| Crystal | Symmetry | Case | Theory | Remark | Result |
|---|---|---|---|---|---|
| monoclinic ZrO2 | P21/c, no. 14 | defect pair of a Mg-on-Zr substitution and a Ta-on-Zr substitution, q = 0, S = 1/2, approximately C1 symmetry | HSE06 | this charge is never the stable one | sum of Mg atomic spin populations 0.00 electrons; sum of O atomic spin populations 1.03 electrons; sum of Ta atomic spin populations 0.00 electrons; sum of Zr atomic spin populations -0.03 electrons |
| beta-Si3N4 | - | Pd-on-Si substitution, charge -2, spin 1, about Cs symmetry, nucleus: N with 2 Si at 1.65 Å and 1 Pd at 2.06 Å, 2.06 Å from the atom with the most spin | r²SCAN on HSE06 geometries | in a test radical the isotropic part was over 25% off the all-electron value | ¹⁴N Fermi contact hyperfine constant 23.8 MHz; ¹⁴N dipolar HFCC A_dip (A∥ = A_iso + 2A_dip) 4.67 MHz |
| Si2CN4 | Aea2 | Ni on Si's site | r2SCAN | - | d_NN(Ni–N) at q = -1 1.84 angstrom; displacement of Ni from the lattice site in charge state -1 0.16 angstrom; d_NN(Ni–N) at q = -2 1.91 angstrom; displacement of Ni from the lattice site in charge state -2 0.28 angstrom |
| the gas-phase ion-pair formation e⁻ + Fe(CO)4(N2) → Fe(CO)4⁻ + N2⁺ + e⁻ | - | - | ωB97M-V//ωB97X-D3(BJ) | not checked against measurements; the double hybrid and the other functionals disagree | thermodynamic threshold (T = 0 K) 14.39 eV |
| α-cristobalite SiO2(101) with 4.9 Q3 silanols (single Si-OH) per nm² | - | reaction O-Ni(EtCp)* + H2O → O-Ni(OH)* + EtCpH (co-reactant's ligand exchange; following O-H* + Ni(EtCp)2 → O-Ni(EtCp)* + EtCpH; the grafted Ni is bonded to one O and one OH of the surface), periodic surface cell, 1.63 nm² | RPBE//r²SCAN+rVV10 | r2SCAN+rVV10 missed its lab check on barriers; a lower path may exist | activation barrier from the adsorbed state 1.23 eV; ΔE‡ measured from the infinitely separated reactants 0.79 eV; E_a,rev (from adsorbed products) 0.34 eV; overall reaction barrier, maximum energy rise from any state to a subsequent state, including product desorption 1.23 eV |
| CuInP2S6-type monolayer of CuYP2S6 | - | paraelectric reference structure, own optimized lattice constants | r2SCAN | not checked against measurements | total energy referenced to the polar configuration 219.45 meV per 10-atom cell |
| amorphous 4:2:3 indium-gallium-zinc oxide | - | Ga atom (neighbours O at 1.84 and 1.88 Å; H at 1.56 and 1.67 Å; nearest metal Zn at 2.93 Å; 1.55 Å from the defect) at an O vacancy holding two H (charge 0; as two H on metals; the missing O was bonded to 1 In, 1 Ga and 2 Zn; nearest metals Ga at 1.6 Å, Zn at 1.9 Å, In at 2.5 Å, Zn at 2.7 Å and Zn at 3.4 Å) | LAK on r²SCAN geometries | such values missed their lab check; a learned potential made the glass | ⁷¹Ga C_Q -21.4 MHz; asymmetry η_Q of the quadrupole coupling tensor 0.08 |
| GaP | - | Ga antisite on the P site, energetically preferred configuration in each charge state | HSE06 | not checked against measurements | Ω_rel for q = -1 with E_F at the valence-band maximum 8.5 Å^3; relaxation volume in charge state -1 with the Fermi level at the conduction band minimum 11.8 Å^3; formation energy shift per percent of tensile biaxial (001) strain, q = -1, at E_F = E_V -53 meV/%; lowest slope of formation energy vs. tensile strain among defect orientations, uniaxial stress along [110], charge -1, Fermi level at the valence band maximum -48 meV/%; strain coefficient of the formation energy (tension positive) for uniaxial loading along [110] with free lateral relaxation, most positive over orientations, charge -1, Fermi level at E_V -5 meV/% |
| OH-terminated m-HfO2(-111) (terminal OH: 2.3 nm⁻², bridging OH: 2.3 nm⁻²) | - | surface Hf atom (bonded to 7 O; 1.8 Å below the adsorbate-free surface's top heavy atom) beside intact adsorbed TaF5, areal coverage of 0.76 per square nanometer | PBEsol ΔSCF on r²SCAN+rVV10 geometries | its lab check passed, but had no case like this; partly dissociated, with a bond stretched by over 18%; a bond of the surface opens; less sure for a transition metal in a compound | Hf 4f7/2 CLS relative to the substrate component -0.01 eV |
| gas-phase dissociative electron attachment e⁻ + MgCp(vinyl) → Mg(vinyl)⁻ + Cp | - | - | r²SCAN-D4//ωB97X-D3(BJ) | not checked against measurements | thermodynamic threshold (T = 0 K) 2.62 eV |
| gas-phase loss of neutral oxolane from Fe(CO)3(thf) on electron-impact ionization, giving Fe(CO)3⁺ and 2 outgoing electrons | - | thf: tetrahydrofuran | B2GP-PLYP-D3(BJ)//ωB97X-D3(BJ) | not checked against measurements; spin-contaminated | thermodynamic threshold (T = 0 K) 7.94 eV |
| Zr at the Σ7 (321)[-111] symmetric tilt grain boundary in fcc Cu | - | one solute atom per 0.96 nm² | RPBE | the same calculation in r2SCAN missed its lab check | segregation energy at the preferred site with respect to the substitutional position in bulk Cu (negative = exothermic) -1.03 eV |
| LiF(100) | - | ligand transfer F* + Hhfac → hfac* + HF, which hands hfac to a top Li atom (originally bonded to 5 F), 1.18 nm² cell | RPBE//r²SCAN+rVV10 | not checked against measurements; the product has a lower form | energy of reaction between the separated reactants and the separated products 1.64 eV |
| a-InGaZnO4 cooled at a rate of 3 × 10¹² K/s | - | O atom (neighbours Ga at 1.89 Å (which has 5 O), In at 2.14 Å (6 O), In at 2.24 Å (4 O), In at 2.28 Å (6 O); 2.93 Å from the defect) at an O vacancy holding one H (charge 0; as H on metal; the missing O was bonded to 2 In and 1 Zn; nearest metals In at 1.9 Å, In at 2.1 Å, Zn at 2.1 Å, Ga at 3.3 Å and Zn at 3.4 Å) | HSE06 on r²SCAN geometries | not checked against measurements; a learned potential made the glass; it may ionize in a larger cell; this form is never the stable one in HSE06 | one-third of the trace of the ¹⁷O hyperfine tensor -62.3 MHz; principal ¹⁷O hyperfine coupling constant of smallest magnitude -55.8 MHz; ¹⁷O hyperfine tensor eigenvalue of second-largest magnitude -55.8 MHz; principal ¹⁷O hyperfine coupling constant of largest magnitude -75.4 MHz |
| bare Al(111) | - | surface Al atom (bonded to 9 Al, and to Cl of the adsorbate; 0.2 Å above the adsorbate-free surface's top heavy atom) beside the adsorbed product of the step AlCl3 → AlCl2* + Cl*, coverage 0.91 per nm² | r²SCAN on r²SCAN+rVV10 geometries | the product may have lower forms | Al Bader charge (ground state) 0.44 e; q_Bader(Al) with the core hole (hole charge included) -0.79 e |
| ZrHfO4 | Pc, no. 7 | Sc-on-Hf substitution, polar orthorhombic phase, Hf and Zr in alternate (001) planes, charge 0, spin 1/2, about C1 symmetry, nucleus: Sc with 7 O at 2.11 to 2.32 Å, part of the defect, 2.16 Å from the atom with the most spin | DD-PBE0 on HSE06 geometries | a lower, rearranged state exists | N↑ − N↓ in the atom's Voronoi cell -0.011 electrons |